Simulation summary

monoclinic Ca5 O6 Sr1 (space group C2/m) was studied in PBEsol, where its harmonic mean of the directional hole effective masses equals 0.824 m0, its G_H equals 74.78 GPa, its Young's modulus E in the Hill approximation equals 183.1 GPa, its ν_H equals 0.224, its polycrystalline longitudinal sound velocity equals 7.469 km s⁻¹ and its S-wave velocity of the polycrystalline material equals 4.453 km s⁻¹.

Within optB86b-vdW, triclinic Ag1 Cd1 Li1 Se3 Si1 Te1 (space group P1) is found to have a harmonic mean of the directional hole effective masses of 0.854 m0.

Within r²SCAN, triclinic Ag2 Ge1 Se2 Te2 Zn1 (space group P1) is found to have a harmonic mean of the directional hole effective masses of 0.170 m0.

tetragonal Al3 As2 P1 (space group I-4m2) was studied in PBEsol, where its harmonic mean of the directional hole effective masses equals 0.268 m0, its G_H equals 41.84 GPa, its Young's modulus E in the Hill approximation equals 106.2 GPa, its elastic tensor component C11 equals 141.1 GPa and its elastic tensor component C12 equals 31.38 GPa.

Within optB88-vdW, tetragonal lithium thiogallate (space group I-42d) is found to have a harmonic mean of the directional hole effective masses of 0.599 m0.

Within HSE06, ZnSnO3 (space group Amm2) (remark: doubtful) is found to have a harmonic mean of the directional hole effective masses of 1.446 m0.

Within r²SCAN, cubic B1 C4 Li1 P4 (space group P-43m) is found to have a harmonic mean of the directional hole effective masses of 3.003 m0.

Within GLLB-SC, monoclinic Ba3 Ca4 Sn4 Sr1 (space group Pm) is found to have a harmonic mean of the directional hole effective masses of 0.413 m0.